rev-vdW-DF2 predicts that the surface reaction Mo(NH2)F(ads) → Mo(HF)(NH)(ads) on Mo/N-terminated β-Mo2N(001) has a stretched N-H bond length in the TS geometry (bond breaking) of 2.68 angstrom, a TS F···H distance (bond formation) of 0.95 angstrom, a rigid-slab imaginary frequency at the first-order saddle point, given as a positive number of 187 cm⁻¹, a q_Bader(ads) at the TS of -0.24 e and a change in forward activation energy on including zero-point energy of -0.12 eV. rev-vdW-DF2 predicts that CHNH* → HCN* + H* on Al/Co-terminated CoAl(110) has a stretched N-H bond length in the TS geometry (bond breaking) of 1.37 angstrom, a rigid-slab imaginary frequency at the first-order saddle point, given as a positive number of 1202 cm⁻¹, a q_Bader(ads) at the TS of -1.29 e and a change in forward activation energy on including zero-point energy of -0.19 eV. rev-vdW-DF2 predicts that NH3* → NH2* + H* on Mo(110) precovered with 4.5 N(CH3)2/nm² (1.12 nm² surface supercell) (remark: the barrier may be too high, as the path starts above the reactants' lowest state; the layer rearranges into a higher form than its reference, and a lower one may exist) has a stretched N-H bond length in the TS geometry (bond breaking) of 1.30 angstrom, a rigid-slab imaginary frequency at the first-order saddle point, given as a positive number of 1207 cm⁻¹, a q_Bader(ads) at the TS of -0.30 e and a change in forward activation energy on including zero-point energy of -0.16 eV. rev-vdW-DF2 gives CNH(ads) → CN(ads) + H(ads) on Si-terminated NiSi2(111) a stretched N-H bond length in the TS geometry (bond breaking) of 1.20 angstrom, a rigid-slab imaginary frequency at the first-order saddle point, given as a positive number of 529 cm⁻¹, a q_Bader(ads) at the TS of -0.66 e and a change in forward activation energy on including zero-point energy of -0.17 eV. rev-vdW-DF2 gives the reaction CH3NH* → CH3N* + H* on Si-terminated TaSi2(10-12) a stretched N-H bond length in the TS geometry (bond breaking) of 1.55 angstrom, a rigid-slab imaginary frequency at the first-order saddle point, given as a positive number of 1346 cm⁻¹, a q_Bader(ads) at the TS of -1.21 e and a change in forward activation energy on including zero-point energy of -0.24 eV. rev-vdW-DF2 predicts that NH2CH2CH2N* → NHCH2CH2N* + H* on Al/Ni-terminated NiAl(110) has a stretched N-H bond length in the TS geometry (bond breaking) of 1.70 angstrom, a rigid-slab imaginary frequency at the first-order saddle point, given as a positive number of 512 cm⁻¹, a q_Bader(ads) at the TS of -1.88 e and a change in forward activation energy on including zero-point energy of -0.25 eV. rev-vdW-DF2 predicts that the reaction NH2NH* → NHNH* + H* on W(110) has a stretched N-H bond length in the TS geometry (bond breaking) of 1.39 angstrom, a rigid-slab imaginary frequency at the first-order saddle point, given as a positive number of 1433 cm⁻¹, a q_Bader(ads) at the TS of -0.82 e and a change in forward activation energy on including zero-point energy of -0.25 eV. rev-vdW-DF2 gives the reaction CH2NH2* → CH2NH* + H* on Rh(111) a stretched N-H bond length in the TS geometry (bond breaking) of 1.43 angstrom, a rigid-slab imaginary frequency at the first-order saddle point, given as a positive number of 1149 cm⁻¹, a q_Bader(ads) at the TS of -0.12 e and a change in forward activation energy on including zero-point energy of -0.19 eV. rev-vdW-DF2 predicts that the reaction HMe-amd* → Me-amd* + H* on Ni-terminated δ-Ni2Si(100) (axes b < a < c) (HMe-amd: N,N'-dimethylacetamidine, Me-amd: N,N'-dimethylacetamidinate) has a stretched N-H bond length in the TS geometry (bond breaking) of 1.46 angstrom, a rigid-slab imaginary frequency at the first-order saddle point, given as a positive number of 1181 cm⁻¹, a q_Bader(ads) at the TS of -0.25 e and a change in forward activation energy on including zero-point energy of -0.20 eV. rev-vdW-DF2 predicts that Ti(NH3)I4* → Ti(NH2)I4* + H* on N/Ti-terminated TiN(100) has a stretched N-H bond length in the TS geometry (bond breaking) of 1.39 angstrom, a rigid-slab imaginary frequency at the first-order saddle point, given as a positive number of 1421 cm⁻¹, a q_Bader(ads) at the TS of -0.62 e and a change in forward activation energy on including zero-point energy of -0.16 eV. rev-vdW-DF2 gives the decomposition of surface-bound CHNH to surface-bound HCN and hydrogen adatom on Ru(10-15) a stretched N-H bond length in the TS geometry (bond breaking) of 1.39 angstrom, a rigid-slab imaginary frequency at the first-order saddle point, given as a positive number of 1151 cm⁻¹, a q_Bader(ads) at the TS of -0.79 e and a change in forward activation energy on including zero-point energy of -0.15 eV. rev-vdW-DF2 gives the reaction NH3* + Cl* → NH2* + HCl* on Cu(111) a stretched N-H bond length in the TS geometry (bond breaking) of 2.57 angstrom, a TS H···Cl distance (bond formation) of 1.31 angstrom, a rigid-slab imaginary frequency at the first-order saddle point, given as a positive number of 108 cm⁻¹, a q_Bader(ads) at the TS of -0.46 e and a change in forward activation energy on including zero-point energy of -0.16 eV. rev-vdW-DF2 predicts that the reaction Ta(NH2)I2* → Ta(NH)I2* + H* on N-terminated ε-TaN(10-11) has a stretched N-H bond length in the TS geometry (bond breaking) of 1.18 angstrom, a rigid-slab imaginary frequency at the first-order saddle point, given as a positive number of 261 cm⁻¹, a q_Bader(ads) at the TS of -0.25 e and a change in forward activation energy on including zero-point energy of -0.14 eV. rev-vdW-DF2 predicts that the reaction CH3NH2* → CH3NH* + H* on Si-terminated tetragonal MoSi2(112) has a stretched N-H bond length in the TS geometry (bond breaking) of 1.50 angstrom, a rigid-slab imaginary frequency at the first-order saddle point, given as a positive number of 1125 cm⁻¹, a q_Bader(ads) at the TS of -0.59 e and a change in forward activation energy on including zero-point energy of -0.22 eV. rev-vdW-DF2 predicts that the reaction CH2C(N)NH* → CH2C(N)N* + H* on Ni/Si-terminated NiSi(111) (remark: the surface itself rearranges) has a stretched N-H bond length in the TS geometry (bond breaking) of 1.65 angstrom, a rigid-slab imaginary frequency at the first-order saddle point, given as a positive number of 990 cm⁻¹, a q_Bader(ads) at the TS of -2.58 e and a change in forward activation energy on including zero-point energy of -0.20 eV. rev-vdW-DF2 gives the reaction of adsorbed NH with adsorbed O to form adsorbed OH and adsorbed N on nickel (111) a stretched N-H bond length in the TS geometry (bond breaking) of 1.32 angstrom, a TS H···O distance (bond formation) of 1.25 angstrom, a rigid-slab imaginary frequency at the first-order saddle point, given as a positive number of 1647 cm⁻¹, a q_Bader(ads) at the TS of -1.35 e and a change in forward activation energy on including zero-point energy of -0.15 eV. rev-vdW-DF2 predicts that the reaction N2H4* + F* → NH2NH* + HF* on Ir(111) precovered with 7.8 F per nm² (1.03 nm² cell) has a stretched N-H bond length in the TS geometry (bond breaking) of 2.01 angstrom, a TS H···F distance (bond formation) of 0.98 angstrom, a rigid-slab imaginary frequency at the first-order saddle point, given as a positive number of 431 cm⁻¹, a q_Bader(ads) at the TS of 0.16 e and a change in forward activation energy on including zero-point energy of -0.10 eV. rev-vdW-DF2 gives the reaction NH* + O* → OH* + N* on Si-terminated tetragonal WSi2(112) a stretched N-H bond length in the TS geometry (bond breaking) of 1.24 angstrom, a TS H···O distance (bond formation) of 1.38 angstrom, a rigid-slab imaginary frequency at the first-order saddle point, given as a positive number of 1154 cm⁻¹, a q_Bader(ads) at the TS of -2.79 e and a change in forward activation energy on including zero-point energy of -0.14 eV. rev-vdW-DF2 gives the reaction NH* + O* → OH* + N* on Al-terminated γ-TiAl(110) a stretched N-H bond length in the TS geometry (bond breaking) of 1.51 angstrom, a TS H···O distance (bond formation) of 1.12 angstrom, a rigid-slab imaginary frequency at the first-order saddle point, given as a positive number of 511 cm⁻¹, a q_Bader(ads) at the TS of -3.07 e and a change in forward activation energy on including zero-point energy of -0.10 eV. rev-vdW-DF2 gives the reaction CH3NH* → CH3N* + H* on Al-terminated Al3Ti(110) a stretched N-H bond length in the TS geometry (bond breaking) of 1.42 angstrom, a rigid-slab imaginary frequency at the first-order saddle point, given as a positive number of 1235 cm⁻¹, a q_Bader(ads) at the TS of -1.48 e and a change in forward activation energy on including zero-point energy of -0.20 eV. rev-vdW-DF2 predicts that the reaction Hf(N(CH3)2)2(NH2)* → Hf(HN(CH3)2)(N(CH3)2)(NH)* on Hf/N-terminated HfN(100) (remark: the program warned about an electronic state) has a stretched N-H bond length in the TS geometry (bond breaking) of 1.33 angstrom, a TS N···H distance (bond formation) of 1.36 angstrom, a rigid-slab imaginary frequency at the first-order saddle point, given as a positive number of 1379 cm⁻¹, a q_Bader(ads) at the TS of -0.53 e and a change in forward activation energy on including zero-point energy of -0.16 eV. rev-vdW-DF2 gives the reaction CNH2* → CNH* + H* on Si-terminated ZrSi2(021) (axes c < a < b) a stretched N-H bond length in the TS geometry (bond breaking) of 1.51 angstrom, a rigid-slab imaginary frequency at the first-order saddle point, given as a positive number of 954 cm⁻¹, a q_Bader(ads) at the TS of -1.49 e and a change in forward activation energy on including zero-point energy of -0.23 eV. rev-vdW-DF2 predicts that the reaction CNH* → CN* + H* on Si-terminated TiSi(210) (axes b < c < a) has a stretched N-H bond length in the TS geometry (bond breaking) of 1.44 angstrom, a rigid-slab imaginary frequency at the first-order saddle point, given as a positive number of 1188 cm⁻¹, a q_Bader(ads) at the TS of -1.16 e and a change in forward activation energy on including zero-point energy of -0.21 eV. rev-vdW-DF2 predicts that the splitting of surface-bound NH into adsorbed hydrogen and nitrogen atoms on Al/Sc-terminated Al3Sc(111) has a stretched N-H bond length in the TS geometry (bond breaking) of 1.47 angstrom, a rigid-slab imaginary frequency at the first-order saddle point, given as a positive number of 1453 cm⁻¹, a q_Bader(ads) at the TS of -2.13 e and a change in forward activation energy on including zero-point energy of -0.17 eV.